First-principles data

MgO, rhenium-for-magnesium substitution (ReMg), charge +1, spin 1, about D4h symmetry, nucleus: Mg with 6 O at 2.06 to 2.15 Å, 3.02 Å from the atom with the most spin, mean of 8 alike
functional: r²SCAN on HSE06 geometries
remark: the isotropic part lacks core polarization
isotropic ²⁵Mg hyperfine coupling a: -0.51 MHz
axial ²⁵Mg hyperfine coupling b (A∥ = a + 2b): -0.14 MHz